DFT results

1. ordered Li2Te0.75S0.25 [Pm-3m, No. 221]: r2SCAN+D3(BJ) (remark: doubtful: it includes the strain energy of another functional's geometry) mixing enthalpy with respect to Fm-3m Li2S and Fm-3m Li2Te 29.33 meV per atom